* CaTl2Si2 (space group P4mm), ε_biax = +0.5% in the (110) plane: GGA-PBE E(ε) − E(0) 0.267 meV/atom, mean biaxial stress (tension positive) 0.294 GPa
* Cs3CuF5 (space group P4/mbm), +1.5% [110] uniaxial strain: PET-OMat-S (machine-learned potential) E(ε) − E(0) 0.416 meV/atom, uniaxial stress σ (positive in tension) 0.373 GPa
* HfTiC2 (space group R-3m), -2.25% biaxial strain in the (0001) plane: PET-OMat-S (machine-learned potential) E(ε) − E(0) 18.25 meV/atom, mean biaxial stress (tension positive) -11.97 GPa
* RhCu2Al6 (space group C2/m), -1% [100] uniaxial strain: PET-OMat-S (machine-learned potential) E(ε) − E(0) 0.621 meV/atom, uniaxial stress σ (positive in tension) -1.208 GPa
* ordered AlP0.5Sb0.5 (space group R3m), ε_biax = -1.5% in the (10-10) plane, all other strains zero: PET-OMAD-S (machine-learned potential) E(ε) − E(0) 5.259 meV/atom, mean biaxial stress (tension positive) -2.374 GPa
* Al2NP (space group R3m), +1% [11-20] uniaxial strain: DFT-LDA E(ε) − E(0) 0.501 meV/atom, uniaxial stress σ (positive in tension) 1.239 GPa
* ordered W0.5Mo0.5Te2 (space group P21/m), +2.4% [100] uniaxial strain: PBE+D3(BJ) E(ε) − E(0) 5.801 meV/atom, uniaxial stress σ (positive in tension) 3.077 GPa
* CsCl-type MgPd, +2% [001] uniaxial strain: GGA-PBEsol (remark: doubtful) E(ε) − E(0) -1.786 meV/atom